Compound; Space group; Method; Remark; Result
Zr9C; R3m; r2SCAN; -; "ρ_calc 6.36 g cm⁻³; energy relative to the most stable decomposition products 25 meV/atom; cohesive energy 6.08 eV atom⁻¹; total density of states (TDOS) at EF 0.67 per eV per atom"
La3Ru7; R-3m; r2SCAN; the magnetic order is undecided; total magnetic moment per atom 0.2 μB/atom
(001)-oriented Ti3W5Co2 surface; P4/mmm; r2SCAN; -; surface formation energy 2.5 J/m^2
Mg7B; P-3m1; r2SCAN; -; calculated energy band gap 0.0 eV
NbVS3; P-3; r2SCAN+rVV10; -; "largest atomic magnetic moment 2.04 Bohr magnetons; magnetization 0.00 T; magnitude of the spin polarisation of the Fermi-level density of states 0.00 %; energy advantage of parallel spin alignment over the best alternative arrangement -57 meV per magnetic atom"
potassium iron disulfide (KFeS2); C2/c; r2SCAN; -; "shear modulus of elasticity 11 GPa; modulus of elasticity 29 GPa"
Mn2MoO6; P-1; r2SCAN+U; -; formation energy from the elements -2.0 eV atom⁻¹
Ni2Cr2Se5; C2/m; r2SCAN+rVV10; -; calculated energy band gap 0.1 eV
Ga2NbO5; P-1; r2SCAN; -; "ρ_calc 5.57 g cm⁻³; energy relative to the most stable decomposition products 38 meV/atom; cohesive energy 5.62 eV atom⁻¹"
U3N5; P2_1/c; r2SCAN; -; volume per atom 14 Å³/atom
Bi2PdHfSe6; P2_1/c; r2SCAN+rVV10; -; volume per atom 26 Å³/atom
AgTaSb2Te6; P1; r2SCAN+rVV10; -; formation energy from the elements -0.2 eV atom⁻¹